## Li3UF6 (P21/m)
r2SCAN+U results
bulk modulus K: 77 GPa

## cubic Cs2Ni2O12W3 (P2_13)
r²SCAN results
bulk modulus K: 52 GPa